First-principles data

r2SCAN meta-GGA run on SrAl3B (P4mm) finished: ρ = 3.06 g/cm³, energy above the lowest-energy combination of other phases = 29 meV per atom, cohesive energy = 4.05 eV/atom, total DOS at the Fermi energy = 0.20 per eV per atom
r2SCAN meta-GGA run on ScRh3O6 (Pc), no spin finished: ρ = 7.20 g/cm³, cohesive energy = 5.35 eV/atom
r2SCAN meta-GGA run on AgNbO3 (R-3) finished: ρ = 6.12 g/cm³, energy above the lowest-energy combination of other phases = 11 meV per atom, cohesive energy = 5.65 eV/atom [experimental value: AgNbO3 (perovskite type): density 6.782 g/cm³ (X-ray cell volume)]
r2SCAN meta-GGA run on ScMoO3 (P-1) finished: ρ = 5.43 g/cm³, energy above the lowest-energy combination of other phases = 118 meV per atom, cohesive energy = 6.40 eV/atom
r2SCAN+rVV10 run on Mg2WSe4 (Pmc21) finished: ρ = 5.98 g/cm³, energy above the lowest-energy combination of other phases = 92 meV per atom, cohesive energy = 4.28 eV/atom
r2SCAN+U run on CsMgCrF6 (Imma) finished: ρ = 3.95 g/cm³, energy above the lowest-energy combination of other phases = -31 meV per atom
r2SCAN+rVV10 run on Y2SbO5 (P1) finished: ρ = 5.73 g/cm³, energy above the lowest-energy combination of other phases = 65 meV per atom, cohesive energy = 6.29 eV/atom
r2SCAN+rVV10 run on BeCdSn2As2 (P63mc) finished: ρ = 5.31 g/cm³, energy above the lowest-energy combination of other phases = 277 meV per atom, cohesive energy = 2.94 eV/atom, total DOS at the Fermi energy = 0.12 per eV per atom